According to DFT-r2SCAN, CuAuSn in I4/mmm has a lowest zone-center optical phonon frequency (negative if imaginary) of 33.40 cm-1. According to DFT-PBEsol, La2RuCuC in P4/mmm has a D(E) averaged from about 0.2 eV below to about 0.2 eV above E_F of 0.539 states/eV per atom, an isotropic shear modulus μ (Hill approximation) of 37.21 GPa, an E_VRH of 99.24 GPa, a second-order elastic constant C11 of 177.3 GPa, a second-order elastic constant C12 of 38.73 GPa and a second-order elastic constant C13 of 36.72 GPa. According to PET-MAD-S 1.6 (machine-learned potential), WPt2In in P4/mmm (remark: without LO-TO splitting) has a top zone-centre optical mode of 165 cm-1. At the DFT-PBEsol level, GaAlAs2 in P3m1 (+1.5% biaxial strain in the (0001) plane, other dimensions held) shows a calculated minimum vertical band gap of 0.514 eV. At the DFT-HSE06 level, Ba2Mg in I4/mmm (at the lattice parameters of Ba2Al) shows a calculated electronic band gap of 0.00 eV. At the GW (G₀W₀@PBEsol) level, Mg2SnO4 in Imma shows a calculated minimum vertical band gap of 3.660 eV. At the SevenNet-0 (machine-learned potential) level, Sr6HfO8 in Fm-3m (remark: without LO-TO splitting) shows a top zone-centre optical mode of 565 cm-1. At the DFT-PBEsol level, Al2Sc3N5 in C2/m shows a lowest zone-center optical phonon frequency (negative if imaginary) of 191.3 cm-1, a mean clamped-ion dielectric constant of 8.887 and a n_∞ (orientational average) of 2.981. At the SCAN+rVV10 level, FrOsF6 in R-3 shows an E_form of -2.35 eV atom⁻¹. According to DFT-r2SCAN, VCr7 in I4/mmm (remark: without LO-TO splitting) has a top zone-centre optical mode of 357 cm-1. At the vdW-DF3-opt2 level, Pt2Si3Ge in Pm shows an E_form of -0.40 eV atom⁻¹. According to r2SCAN+D4, Na2LiSb in Fm-3m (remark: doubtful: it includes the strain energy of another functional's geometry) has an E_mix (ref. Li3Sb and Na3Sb, both Fm-3m) of 106.5 meV per atom. According to DFT-HSE06, Ag6TeO6 in R-3 (remark: doubtful: it relaxed to a cell whose proportions differ from the given one's by over 8%) has a lowest zone-center optical phonon frequency (negative if imaginary) of 42.86 cm-1. At the DFT-PBEsol level, AuCu5 in P-62m (at the lattice parameters of AuZn5) shows a calculated electronic band gap of 0.00 eV. According to DFT-HSE06, La4RuIr in Cmmm (remark: doubtful: it includes the strain energy of another functional's geometry) has an E_form of -0.51 eV atom⁻¹. At the DFT-HSE06 level, InP ((110) biaxial strain, ε = +1%) shows a lowest zone-center optical phonon frequency (negative if imaginary) of 292.7 cm-1.